DFT results

orthorhombic PdO$_2$ (Pnnm, orthorhombic), temperature: 600, bands: hse06, doping: 21; Boltzmann transport at a constant relaxation time (r2SCAN's bands fitted to HSE06's, with spin-orbit coupling); n-type Seebeck coefficient S (CRTA, n = 10²¹ cm⁻³, T = 600 K) -175 μV/K; inertial (conductivity) effective mass at 10²¹ electrons/cm³ and 600 K 1.22 m0; Fermi surface complexity factor at an electron concentration of 10²¹ cm⁻³ and 600 K 5.6; power factor S²σ at optimal electron doping at 600 K for a relaxation time of 10 fs 70.3 μW/(cm K²); peak thermoelectric power factor (PF) for electrons along the most favorable axis at 600 K with a constant relaxation time of 10 fs 80.2 μW/(cm K²); peak σS² along the most favorable axis relative to σS² along the least favorable axis at equal n-type doping (600 K) 1.4
orthorhombic PbBa$_3$Te$_4$ (Cmcm, orthorhombic), temperature: 600, bands: hse06, doping: 21; Boltzmann transport at a constant relaxation time (r2SCAN's bands fitted to HSE06's, with spin-orbit coupling); n-type Seebeck coefficient S (CRTA, n = 10²¹ cm⁻³, T = 600 K) -28 μV/K; inertial (conductivity) effective mass at 10²¹ electrons/cm³ and 600 K 0.37 m0; Fermi surface complexity factor at an electron concentration of 10²¹ cm⁻³ and 600 K 1.4; power factor S²σ at optimal electron doping at 600 K for a relaxation time of 10 fs 54.2 μW/(cm K²); peak thermoelectric power factor (PF) for electrons along the most favorable axis at 600 K with a constant relaxation time of 10 fs 160.5 μW/(cm K²); peak σS² along the most favorable axis relative to σS² along the least favorable axis at equal n-type doping (600 K) 133.6
cubic RhPTe (P2$_1$3, cubic), temperature: 600, doping: 21; a constant relaxation time in r2SCAN with spin-orbit coupling; n-type Seebeck coefficient S (CRTA, n = 10²¹ cm⁻³, T = 600 K) -185 μV/K; S (p-type, 10²¹ cm⁻³, 600 K, constant τ) 91 μV/K
Cs2Te2 (Pbam), temperature: 600, bands: hse06, doping: 21; Boltzmann transport at a constant relaxation time (r2SCAN's bands fitted to HSE06's, with spin-orbit coupling); n-type Seebeck coefficient S (CRTA, n = 10²¹ cm⁻³, T = 600 K) -108 μV/K; inertial (conductivity) effective mass at 10²¹ electrons/cm³ and 600 K 2.14 m0; Fermi surface complexity factor at an electron concentration of 10²¹ cm⁻³ and 600 K 0.9; power factor S²σ at optimal electron doping at 600 K for a relaxation time of 10 fs 18.0 μW/(cm K²); peak thermoelectric power factor (PF) for electrons along the most favorable axis at 600 K with a constant relaxation time of 10 fs 31.0 μW/(cm K²); peak σS² along the most favorable axis relative to σS² along the least favorable axis at equal n-type doping (600 K) 4.9
cubic AgReCa$_2$H$_6$ (Fm$\bar{3}$m, cubic), temperature: 600, bands: hse06, doping: 21; Boltzmann transport at a constant relaxation time (r2SCAN's bands fitted to HSE06's, with spin-orbit coupling); n-type Seebeck coefficient S (CRTA, n = 10²¹ cm⁻³, T = 600 K) -88 μV/K; inertial (conductivity) effective mass at 10²¹ electrons/cm³ and 600 K 0.81 m0; Fermi surface complexity factor at an electron concentration of 10²¹ cm⁻³ and 600 K 2.7; power factor S²σ at optimal electron doping at 600 K for a relaxation time of 10 fs 29.8 μW/(cm K²); peak thermoelectric power factor (PF) for electrons along the most favorable axis at 600 K with a constant relaxation time of 10 fs 29.8 μW/(cm K²); peak σS² along the most favorable axis relative to σS² along the least favorable axis at equal n-type doping (600 K) 1.0
cubic PdFeCa$_2$H$_6$ (Fm$\bar{3}$m, cubic), temperature: 600, doping: 21; a constant relaxation time in r2SCAN with spin-orbit coupling; n-type Seebeck coefficient S (CRTA, n = 10²¹ cm⁻³, T = 600 K) -114 μV/K; S (p-type, 10²¹ cm⁻³, 600 K, constant τ) 185 μV/K